ammonium beryllium phosphate (space group Pna2$_{1}$, no. 33), valence-band holes; r²SCAN + spin-orbit coupling; Seebeck coefficient at 600 K and a carrier concentration of 1e+18 cm⁻³: 764 uV/K; Seebeck coefficient at 600 K and a carrier concentration of 1e+19 cm⁻³: 566 uV/K; Seebeck coefficient at 600 K and a carrier concentration of 1e+20 cm⁻³: 368 uV/K; Seebeck coefficient at 600 K and a carrier concentration of 1e+21 cm⁻³: 174 uV/K
YPSe2S2 (space group P-1), electrons; HSE06 + spin-orbit coupling; Seebeck coefficient at 600 K and a carrier concentration of 1e+18 cm⁻³: -637 uV/K; Seebeck coefficient at 600 K and a carrier concentration of 1e+19 cm⁻³: -439 uV/K; Seebeck coefficient at 600 K and a carrier concentration of 1e+20 cm⁻³: -246 uV/K; Seebeck coefficient at 600 K and a carrier concentration of 1e+21 cm⁻³: -83 uV/K
Sr$_{4}$PtTi$_{3}$O$_{12}$ (space group P4/m, no. 83), n-type conduction; HSE06 + spin-orbit coupling; Seebeck coefficient at 600 K and a carrier concentration of 1e+18 cm⁻³: -557 uV/K; Seebeck coefficient at 600 K and a carrier concentration of 1e+19 cm⁻³: -360 uV/K; Seebeck coefficient at 600 K and a carrier concentration of 1e+20 cm⁻³: -171 uV/K; Seebeck coefficient at 600 K and a carrier concentration of 1e+21 cm⁻³: -71 uV/K
SnGe2O6 (space group C2/c), holes; HSE06 + spin-orbit coupling; Seebeck coefficient at 600 K and a carrier concentration of 1e+18 cm⁻³: 786 uV/K; Seebeck coefficient at 600 K and a carrier concentration of 1e+19 cm⁻³: 588 uV/K; Seebeck coefficient at 600 K and a carrier concentration of 1e+20 cm⁻³: 391 uV/K; Seebeck coefficient at 600 K and a carrier concentration of 1e+21 cm⁻³: 201 uV/K